Computed values

The (100) surface of TiO₂(B) (17.6 Å film) was studied in PBE, where its mean distance to the nearest neighbour equals 1.851 Å, its distance between the film's outermost nuclei equals 16.01 Å and its shortest distance between two atoms equals 1.729 Å.
rock-salt ZrN(001) surface in #225 (13.7 Å film) was studied in PBEsol, where its mean distance to the nearest neighbour equals 2.225 Å, its distance between the film's outermost nuclei equals 11.50 Å and its shortest distance between two atoms equals 2.132 Å.
The (11-20) surface of Sn5C4Ge in R3m (7.5 Å film) was studied in r2SCAN, where its mean distance to the nearest neighbour equals 2.186 Å, its distance between the film's outermost nuclei equals 7.335 Å and its shortest distance between two atoms equals 2.072 Å.
ZrCdCSe(112̄0) surface in #156 (6.0 Å film) was studied in PBE, where its mean distance to the nearest neighbour equals 2.201 Å, its distance between the film's outermost nuclei equals 4.741 Å and its shortest distance between two atoms equals 1.925 Å.
Within PBEsol, orthorhombic NiTiSi(001) surface in #62 (7.0 Å film) is found to have a mean distance to the nearest neighbour of 2.370 Å, a distance between the film's outermost nuclei of 5.649 Å and a shortest distance between two atoms of 2.252 Å.
The (010) surface of Sn2Sb2Se5 in Cm (5.9 Å film) was studied in PBE, where its mean distance to the nearest neighbour equals 2.651 Å, its distance between the film's outermost nuclei equals 3.355 Å and its shortest distance between two atoms equals 2.571 Å.
ZnMg₂O₃(101̄0) surface in #164 (5.2 Å film) was studied in PBEsol, where its mean distance to the nearest neighbour equals 1.969 Å, its distance between the film's outermost nuclei equals 4.423 Å and its shortest distance between two atoms equals 1.894 Å.
Within PBE, the (11-20) surface of wurtzite ZnO in P63mc (9.9 Å film) is found to have a mean distance to the nearest neighbour of 1.951 Å, a distance between the film's outermost nuclei of 8.239 Å and a shortest distance between two atoms of 1.887 Å.
Within LDA, ZrHfO₄(100) surface in #59 (5.3 Å film) is found to have a mean distance to the nearest neighbour of 2.071 Å, a distance between the film's outermost nuclei of 3.662 Å and a shortest distance between two atoms of 2.008 Å.
Ga₅P₂As₂Sb(010) surface in #8 (8.0 Å film) was studied in PBEsol, where its mean distance to the nearest neighbour equals 2.387 Å, its distance between the film's outermost nuclei equals 6.984 Å and its shortest distance between two atoms equals 2.317 Å.
Nb₄C₃(112̄0) surface in #166 (4.7 Å film) was studied in PBEsol, where its mean distance to the nearest neighbour equals 2.065 Å, its distance between the film's outermost nuclei equals 3.190 Å and its shortest distance between two atoms equals 1.991 Å.
MnP-type PdSi(010) surface in #62 (3.5 Å film) was studied in PBEsol, where its mean distance to the nearest neighbour equals 2.328 Å, its distance between the film's outermost nuclei equals 1.458 Å and its shortest distance between two atoms equals 2.328 Å.
The (110) surface of RuNiAl2 in P4/mmm (4.2 Å film) was studied in PBEsol, where its mean distance to the nearest neighbour equals 2.464 Å, its distance between the film's outermost nuclei equals 2.137 Å and its shortest distance between two atoms equals 2.442 Å.
Within PBE, the (100) surface of In2AlP2Sb in I4mm (5.6 Å film) is found to have a mean distance to the nearest neighbour of 2.554 Å, a distance between the film's outermost nuclei of 5.288 Å and a shortest distance between two atoms of 2.241 Å.
Within PBE, a film, in (010) orientation, of Pt₂GeSi (about 12 Å thick (on the ordered crystal's own axes), with Sn for the outermost Ge) is found to have a mean distance to the nearest neighbour of 2.438 Å, a height between the outermost atoms of 11.18 Å and a distance from a replaced site to the nearest atom of the rest of the film of 2.738 Å.
Within PBE, ScYO₃(112̄0) surface in #156 (7.1 Å film) is found to have a mean distance to the nearest neighbour of 2.070 Å, a distance between the film's outermost nuclei of 5.634 Å and a shortest distance between two atoms of 2.004 Å.
Within LDA, rock-salt MgO(001) surface (6.2 Å film) is found to have a mean distance to the nearest neighbour of 2.073 Å, a distance between the film's outermost nuclei of 4.209 Å and a shortest distance between two atoms of 2.065 Å.
Cu₃Mn₂(100) surface in #12 (11.0 Å film) was studied in PBEsol, where its mean distance to the nearest neighbour equals 2.506 Å, its distance between the film's outermost nuclei equals 10.02 Å and its shortest distance between two atoms equals 2.483 Å.
A film, in (001) orientation, of Al₂Co (about 8 Å thick, with Ga for the outermost Al) was studied in PBEsol, where its mean distance to the nearest neighbour equals 2.489 Å, its height between the outermost atoms equals 6.911 Å and its distance from a replaced site to the nearest atom of the rest of the film equals 2.537 Å.
Fe₂MgO₃(001) surface in #139 (6.4 Å film) was studied in PBEsol, where its mean distance to the nearest neighbour equals 2.100 Å, its distance between the film's outermost nuclei equals 4.291 Å and its shortest distance between two atoms equals 2.100 Å.
Within PBEsol, ZnMgO₂(112̄0) surface in #156 (9.8 Å film) is found to have a mean distance to the nearest neighbour of 1.928 Å, a distance between the film's outermost nuclei of 8.235 Å and a shortest distance between two atoms of 1.868 Å.
Within PBE, CsCl-type RuHf(110) surface (13.8 Å film) is found to have a mean distance to the nearest neighbour of 2.753 Å, a distance between the film's outermost nuclei of 11.48 Å and a shortest distance between two atoms of 2.656 Å.
Within PBEsol, SnO₂(100) surface in #87 (16.0 Å film) is found to have a mean distance to the nearest neighbour of 2.043 Å, a distance between the film's outermost nuclei of 15.56 Å and a shortest distance between two atoms of 1.992 Å.
CdY₄As₄S(112̄0) surface in #160 (9.0 Å film) was studied in PBE, where its mean distance to the nearest neighbour equals 2.682 Å, its distance between the film's outermost nuclei equals 7.209 Å and its shortest distance between two atoms equals 2.533 Å.
Within PBEsol, an ultrathin sheet of Pb₄Te₃Se is found to have a mean distance to the nearest neighbour of 2.942 Å, a height between the outermost atoms of 3.400 Å, a lattice constant a of 9.018 Å, a lattice constant b of 9.040 Å, a mean distance from Se to its 5 nearest neighbours of 3.113 Å and a mean distance from Te to its 5 nearest neighbours of 3.172 Å.
RuMo(112̄0) surface in #187 (6.9 Å film) was studied in PBE, where its mean distance to the nearest neighbour equals 2.606 Å, its distance between the film's outermost nuclei equals 5.329 Å and its shortest distance between two atoms equals 2.575 Å.
Within PBE, Ni₂GeSi(010) surface in #31 (16.2 Å film) is found to have a mean distance to the nearest neighbour of 2.327 Å, a distance between the film's outermost nuclei of 15.35 Å and a shortest distance between two atoms of 2.265 Å.
ThOS(100) surface in #129 (5.9 Å film) was studied in r2SCAN, where its mean distance to the nearest neighbour equals 2.474 Å, its distance between the film's outermost nuclei equals 5.193 Å and its shortest distance between two atoms equals 2.191 Å.
Within LDA, a film, in (100) orientation, of HfO₂ (about 9 Å thick, with Sn for the outermost Hf) is found to have a mean distance to the nearest neighbour of 2.068 Å, a height between the outermost atoms of 7.252 Å and a distance from a replaced site to the nearest atom of the rest of the film of 2.022 Å.
CoHfSi(110) surface in #216 (6.1 Å film) was studied in PBE, where its mean distance to the nearest neighbour equals 2.366 Å, its distance between the film's outermost nuclei equals 4.087 Å and its shortest distance between two atoms equals 2.336 Å.
Within PBE+D3(BJ), an ultrathin sheet of W₂S₃Te in #31 (3 layers) is found to have a mean distance to the nearest neighbour of 2.458 Å, a height between the outermost atoms of 16.36 Å and a mean spacing of the layers of 6.416 Å.
NiMnS₂(101̄0) surface in #166 (4.8 Å film) was studied in LDA, where its mean distance to the nearest neighbour equals 2.137 Å, its distance between the film's outermost nuclei equals 3.711 Å and its shortest distance between two atoms equals 2.062 Å.